1. monoclinic RuTaTi4 (C2/m, No. 12), (010) face, 8.9 Å thick film: optB88-vdW mean density of states in a window of roughly ±0.2 eV centred on EF 1.339 states/eV per atom
2. MgCd2ZnSe4 (P3m1): HSE06 hybrid DFT unit-cell parameter a 4.232 angstrom, c-axis lattice parameter 13.86 angstrom, crystal density 4.869 g cm⁻³, average nearest-neighbor distance ⟨dNN⟩ 2.567 angstrom, shortest interatomic contact 2.470 angstrom
3. trigonal ZrHfCN (P3m1, No. 156): DFT (PBEsol) calculated VBM–CBM gap 0.00 eV
4. rhombohedral BiYC3N6 (R3c, No. 161): r2SCAN meta-GGA electron effective mass 1.01 mₑ
5. CuC4N2H4Cl2 (C2/m), sheet, 3 layers: DFT-LDA maximum atom-resolved spin moment 0.469 Bohr magnetons
6. orthorhombic ordered Ge0.5Si4.5C (Pmm2, No. 25), P-on-Si substitution (site 2 of 9), 1-in-36 replacement: MACE-MPA-0 (machine-learned potential) (remark: doubtful: it relaxed to a cell whose proportions differ from the given one's by over 8%) substitution energy E_sub -0.56 eV
7. monoclinic Sr5Ba10O13Br2 (C2/m, No. 12), near configuration: DFT (PBEsol) energy of the pair relative to the two isolated defects -0.447 eV
8. monoclinic Hg2AsCl2 (C2/m, No. 12), neutral As-site vacancy (site 2 of 2), 40-atom simulation cell: DFT-LDA (remark: doubtful) total magnetic moment per cell 0.106 Bohr magnetons, maximum atom-resolved spin moment 0.009 Bohr magnetons